BPS3 [R3] by r2SCANh → volume 20.2 Å³ per atom